stibnite Sb2S3 (Pnma, #62), Cu-on-Sb substitution (Cu_Sb) (5-fold site), 1 in 16 by DFT (LDA) => total spin magnetic moment of the cell 0.000 Bohr magnetons, highest spin moment of any atom 0.000 Bohr magnetons
SbFeO2F2 (C2/c, #15), Se-on-O substitution (Se_O), 1 in 12 by r2SCAN+rVV10 => total spin magnetic moment of the cell 0.000 Bohr magnetons, highest spin moment of any atom 4.088 Bohr magnetons
Na6Np2O7N (Cmmm), close pair by DFT-PBEsol => total spin magnetic moment of the cell 6 Bohr magnetons, highest spin moment of any atom 1.586 Bohr magnetons, E(pair) − E(isolated defects) -0.021 eV
GeO2 (Pnma), Ga substituting for Ge, 1 in 8 by DD-r2SCANH => total spin magnetic moment of the cell 1 Bohr magnetons
Ga7AlP4As4 (R3m), neutral As vacancy (site 1 of 4), 48-atom cell by SCAN+rVV10 (remark: doubtful: the moment doesn't fit the electron count, so bands are partly filled on this k-mesh) => total spin magnetic moment of the cell 0.878 Bohr magnetons, highest spin moment of any atom 0.112 Bohr magnetons
Fe3Sn (P63/mmc, #194), Zn-on-Sn substitution (Zn_Sn), 1 in 6 by DFT-HSE06 (remark: doubtful: the cells may differ in a second way, such as a distortion that only some of them made, so their differences needn't come from the stated change) => total spin magnetic moment of the cell 52.1 Bohr magnetons, highest spin moment of any atom 3.138 Bohr magnetons
delafossite AgAlO2 (R-3m), Cr substituting for Ag, 25% Cr by PBEsol+SOC => total spin magnetic moment of the cell 4.988 Bohr magnetons, highest spin moment of any atom 3.834 Bohr magnetons, largest orbital moment magnitude on any atom 0.016 Bohr magnetons
HfGeO4 (I41/a, #88), Mn-on-Ge substitution (Mn_Ge), 1 in 4 by r2SCAN+rVV10 => total spin magnetic moment of the cell 3 Bohr magnetons, highest spin moment of any atom 2.506 Bohr magnetons
Y3AlO6 (R-3), neutral Y interstitial, 40-atom cell by mTASK => total spin magnetic moment of the cell 1 Bohr magnetons, highest spin moment of any atom 0.183 Bohr magnetons
MgZn2S3 (P31m, #157), P-on-S substitution (P_S) (next to 4 Zn), 1 in 18 by DFT-PBEsol (remark: doubtful: the moment doesn't fit the electron count, so bands are partly filled on this k-mesh) => total spin magnetic moment of the cell 0.505 Bohr magnetons, highest spin moment of any atom 0.101 Bohr magnetons
GeSi5 (R3, #146), neutral Ge-site vacancy (V_Ge) (site 2 of 2), 48-atom cell by DFT (LDA) (remark: doubtful) => total spin magnetic moment of the cell 0.001 Bohr magnetons
Rb3KAg2Sb2 (Pm, #6), Ge-on-Sb substitution (Ge_Sb) (site 2 of 2), 1 in 8 by DFT-r2SCAN => total spin magnetic moment of the cell 1 Bohr magnetons, highest spin moment of any atom 0.255 Bohr magnetons